At the B3LYP-D4/C-PCM level, the intermediate in the aqueous oxidation of the Si-H bond of Si(OH)-H on an edge of a ten-atom cage cut from silicon and capped with H, as on a (100) face (a cluster model of silicon) by ClO⁻ (3 further explicit waters, etchant at 1 mol/L, multistep oxidation; at this point: adduct) shows a silicon–hydrogen separation along the bond to the leaving group of 1.493 angstrom.

According to B3LYP-D4/C-PCM, the second transition state in the aqueous oxidation of the Si-H bond of Si(GeH3)3-H (a cluster model of SiGe) by H2O2 with NH3 (3 further explicit waters, etchant at 1 mol/L, its parts already together, multistep oxidation; at this point: H-O forms, Si-H breaks, O-O breaks and H transfer) has a silicon–hydrogen separation along the bond to the leaving group of 1.584 angstrom and an imag. freq. (abs. value) of 680 cm-1.

At the B3LYP-D4/C-PCM level, the third transition state in the aqueous oxidation of the Si-H bond of Si(SiH3)(SnH3)(OH)-H (a cluster model of SiGeSn) by peracetic acid (3 further explicit waters, etchant at 1 mol/L, multistep oxidation; at this point: H-O forms, Si-H breaks, O-O breaks and 3 H transfers) shows a silicon–hydrogen separation along the bond to the leaving group of 1.586 angstrom and an imag. freq. (abs. value) of 590 cm-1.

At the B3LYP-D4/C-PCM level, the intermediate in the aqueous oxidation of the Si-H bond of SiH2(CH3)-H (a cluster model of hydrogen-rich SiC or SiCO) by HO2⁻ (3 further explicit waters, etchant at 1 mol/L, multistep oxidation; at this point: adduct) shows a silicon–hydrogen separation along the bond to the leaving group of 1.544 angstrom, a length of the new Si-O bond of 2.114 angstrom and a ∠(new ligand–central atom–leaving group) of 176 °.

According to B3LYP-D4/C-PCM, the transition state in the aqueous oxidation of the Si-H bond of Si(OSiH3)(SiH3)2-H (a cluster model of silicon's native oxide) by H2SO5 (3 further explicit waters, etchant at 1 mol/L, its parts already together, one-step oxidation; at this point: Si-O forms, H-O forms, Si-H breaks, O-O breaks and H transfer) has a silicon–hydrogen separation along the bond to the leaving group of 1.521 angstrom, an imag. freq. (abs. value) of 470 cm-1, an incipient Si–O bond length of 1.972 angstrom and a ∠(forming bond, bond to LG) of 63 °.

At the B3LYP-D4/C-PCM level, the intermediate in the aqueous oxidation of the Si-H bond of Si(OH)-H on an edge of a ten-atom cage cut from silicon and capped with H, as on a (100) face (a cluster model of silicon) by H2O2 with F⁻ (3 further explicit waters, etchant at 1 mol/L, its parts already together, multistep oxidation; at this point: adduct) shows a silicon–hydrogen separation along the bond to the leaving group of 1.506 angstrom.

According to B3LYP-D4/C-PCM, the fourth intermediate in the aqueous cleavage of the Si-H bond of SiH2(NH2)-H (a cluster model of hydrogen-rich nitride or polysilazane) by F⁻ (3 further explicit waters, etchant at 1 mol/L, associative path; at this point: with the bond broken and a new group on the center) has a silicon–hydrogen separation along the bond to the leaving group of 3.739 angstrom.

At the ωB97X-D3(BJ) level, the gas-phase protolysis SiHClI2 + HCl → SiCl2I2 + H2 shows a length of the first reactant's silicon–hydrogen bond undergoing reaction of 1.47 angstrom, a Si-H Mayer BO (reacting bond, reactant 1) of 0.94, a Hirshfeld stockholder charge of the first reactant's silicon atom of 0.25 e, a length of the hydrogen–chlorine bond that reacts in the second reactant of 1.28 angstrom and a H–Cl Mayer bond order in the second reactant (reacting bond) of 0.99.

At the B3LYP-D4/C-PCM level, the second transition state in the aqueous cleavage of the Si-H bond of Si(SiH3)(OH)2-H (a cluster model of silicon) by water (helped by NH3) (3 further explicit waters, etchant at 1 mol/L, associative path; at this point: Si-H breaks and H transfer) shows a silicon–hydrogen separation along the bond to the leaving group of 2.066 angstrom and an imag. freq. (abs. value) of 1225 cm-1.

At the B3LYP-D4/C-PCM level, the first transition state in the aqueous cleavage of the Si-H bond of Si(SiH3)3-H (a cluster model of silicon) by F⁻ (no further explicit waters, etchant at 1 mol/L, associative path; at this point: Si-F forms) (remark: the vibrations don't confirm a saddle) shows a silicon–hydrogen separation along the bond to the leaving group of 1.488 angstrom, an incipient Si–F bond length of 2.489 angstrom and a ∠(forming bond, bond to LG) of 82 °.

At the B3LYP-D4/C-PCM level, the sixth transition state in the aqueous cleavage of the Si-H bond of SiH(NH2)2-H (a cluster model of hydrogen-rich nitride or polysilazane) by water (3 further explicit waters, in pure water, associative path; at this point: H transfer) shows a silicon–hydrogen separation along the bond to the leaving group of 3.492 angstrom and an imag. freq. (abs. value) of 1268 cm-1.

At the ωB97X-D3(BJ) level, the reactant complex of the gas-phase abstraction SiH(N(CH3)2)3 + Cl → Si(N(CH3)2)3 + HCl (S = 1/2) shows a length of the Si–H bond that is cleaved in the reaction of 1.47 angstrom, a MBO of the Si–H bond that breaks in the reaction of 1.00, a distance between the Cl and H atoms that become bonded in the reaction of 2.99 angstrom and a Cl-H MBO (bond formed on reaction) of 0.00.

At the B3LYP-D4/C-PCM level, the intermediate in the aqueous cleavage of the Si-H bond of SiH2(OH)-H by HF2⁻ (3 further explicit waters, etchant at 1 mol/L, associative path; at this point: adduct) shows a silicon–hydrogen separation along the bond to the leaving group of 1.486 angstrom, a length of the new Si-F bond of 1.759 angstrom and a ∠(new ligand–central atom–leaving group) of 91 °.

According to B3LYP-D4/C-PCM, the first intermediate in the aqueous cleavage of the Si-H bond of Si-H at a corner of a ten-atom cage cut from silicon and capped with H, as on a (111) face (a cluster model of silicon) by water (helped by NH3) (3 further explicit waters, etchant at 1 mol/L, associative path; at this point: adduct) has a silicon–hydrogen separation along the bond to the leaving group of 1.491 angstrom, a length of the new Si-O bond of 1.798 angstrom and a ∠(new ligand–central atom–leaving group) of 97 °.

According to ωB97X-D3(BJ), the reactant complex of the gas-phase oxidative addition Rh(EtCp)(CO) + SiH2Cl2 → RhH(SiHCl2)(EtCp)(CO) (spin-zero state) has a length of the Si–H bond that is cleaved in the reaction of 1.47 angstrom, a MBO of the Si–H bond that breaks in the reaction of 0.92, a distance between the Rh and Si atoms that become bonded in the reaction of 2.63 angstrom, a Rh-Si MBO (bond formed on reaction) of 0.42, a distance between the Rh and H atoms that become bonded in the reaction of 2.97 angstrom and a Rh-H MBO (bond formed on reaction) of 0.03.

According to B3LYP-D4/C-PCM, the second transition state in the aqueous cleavage of the Si-H bond of Si(GeH3)3-H (a cluster model of SiGe) by NH2O⁻ (3 further explicit waters, etchant at 1 mol/L, associative path; at this point: Si-H breaks and H transfer) has a silicon–hydrogen separation along the bond to the leaving group of 2.158 angstrom and an imag. freq. (abs. value) of 447 cm-1.